First-principles data

1. Mo2WSe6 (space group C2/m, No. 12): SevenNet-0 (machine-learned potential) (remark: doubtful: it includes the strain energy of another functional's geometry) formation energy -0.58 eV/atom
2. NbCo2Al (space group P4/mmm, No. 123): RPA@r2SCAN formation energy -0.28 eV/atom
3. Ag12Ga3Au (space group Fmm2, No. 42): N12 (remark: doubtful: it includes the strain energy of another functional's geometry) formation energy -0.06 eV/atom
4. K2NiCl5 (space group I4mm): r²SCAN formation energy -1.52 eV/atom
5. GaIn3As2Sb2 (space group Pm, No. 6): rSCAN (remark: doubtful: it includes the strain energy of another functional's geometry) formation energy -0.26 eV/atom
6. WCo4 (space group I4/m, No. 87): r²SCAN formation energy 0.11 eV/atom
7. SrRh2SiGe (space group Cm, No. 8): MACE-MPA-0 (machine-learned potential) formation energy -0.87 eV/atom
8. RbVOCl4 (space group C2, No. 5): rev-vdW-DF2 formation energy -1.78 eV/atom
9. In4Ga4SeSTe6 (space group Pm): BEEF-vdW (remark: doubtful: it includes the strain energy of another functional's geometry) formation energy -0.23 eV/atom
10. In8Pb2AsP3 (space group Pm, No. 6): vdW-DF2 formation energy -0.04 eV/atom
11. Ca6Al2O (space group Fm-3m, No. 225): SevenNet-l3i5 (machine-learned potential) formation energy -0.73 eV/atom
12. Si6S5 (space group C2/m, No. 12): PET-OMat-S (machine-learned potential) formation energy 0.05 eV/atom
13. NiPt2Cu3 (space group Pmmm, No. 47): r²SCAN formation energy -0.11 eV/atom
14. Al3Se2 (space group R-3m, No. 166): GGA-PBEsol formation energy -0.31 eV/atom
15. Co3AgCu3 (space group I4mm): GGA-PBEsol formation energy 0.13 eV/atom
16. Sn2GeCuSe4 (space group Pm): r²SCAN (remark: doubtful: it includes the strain energy of another functional's geometry) formation energy -0.28 eV/atom
17. Ti4Mn3Fe (space group P4/mmm, No. 123): GGA-PBEsol formation energy -0.34 eV/atom
18. MgLi2SnS4 (space group I-42m, No. 121): PET-OMAD-S (machine-learned potential) formation energy -1.06 eV/atom
19. K2Rb2TeSe (space group Imma, No. 74): vdW-DF (remark: doubtful: it includes the strain energy of another functional's geometry) formation energy -1.24 eV/atom
20. Sn3SeTe2 (space group P-3m1, No. 164): r²SCAN formation energy -0.31 eV/atom
21. TaMoNiAl9 (space group R3, No. 146): GGA-PBEsol formation energy -0.21 eV/atom
22. Cr8Ta (space group I4/mmm, No. 139): GGA-PBEsol formation energy 0.04 eV/atom
23. PtAgF6 (space group R-3), started as P-1: RPA@r2SCAN formation energy -1.20 eV/atom
24. Sc5Sb4Te (space group I4/m, No. 87): HSE formation energy -1.20 eV/atom